Calculated properties

PBEsol on HSE06 bands + SOC predicts that 1T-HfSe₂ ([1-100]–[11-20] shear strain: +5.4%) has an electron mobility at 300 K (mean over directions) of 46.01 cm²/(V s) and a hole mobility at 300 K (mean over directions) of 104.7 cm²/(V s). As measured, HfSe2 (P-3m1) has an electron mobility of 1.589 cm²/(V s) (single crystal, Hall mobility, n-type, iodine-transported crystal, Hall effect).

PBEsol predicts that Ag₄Zn₂Si₂Se₃S₅ (P1, No. 1) has a mean electron effective mass of 0.16 m_e.

HSE06+BSE gives BeSe (P4₂/mnm, No. 136) a refractive index at 589 nm with excitons of 2.603.

r2SCAN predicts that Ta₄Al (I4/m, No. 87) has a density of 14.00 g/cm³, a mean distance to the nearest neighbour of 2.835 Å, a lattice constant a of 7.160 Å, a lattice constant c of 3.475 Å and a mean distance from the Ta site to its 12 nearest neighbours of 2.968 Å.

LDA gives KAlC₂O₆ (R-3, No. 148) a theoretical band gap of 4.76 eV.

PBEsol predicts that pyrochlore Lu₂Ti₂O₇ ((001) plane strained biaxially by +1%) has an energy relative to the unstrained cell of 2.785 meV/atom and a mean in-plane stress, positive in tension of 3.921 GPa.

PBEsol predicts that Pt₂AgZn (P4/mmm, No. 123) (at 6 GPa) has a volume of 14.4 Å³/atom.

r2SCAN predicts that Cs2NaZnF6 (Fm-3m) (at 4 GPa) has a lattice constant a of 8.481 Å, a density of 5.097 g/cm³ and a mean distance to the nearest neighbour of 2.194 Å.

HSE06 predicts that Mg₂ZnNi (P4/mmm, No. 123) has a density of states within about 0.2 eV of the Fermi level of 0.313 states/eV per atom.

LDA predicts that Cd2HgZnSe3S (Pmm2) (+1.2% biaxial strain in the (001) plane) has a volume of 25.3 Å³/atom.

MS0 gives TaV₃Mo₄ (Pmmm, No. 47) a formation energy of -0.15 eV/atom.

PBEsol gives MnNi5 (P4/mmm) (remark: not the ground state; without LO-TO splitting) a highest zone-center phonon frequency of 296 cm-1.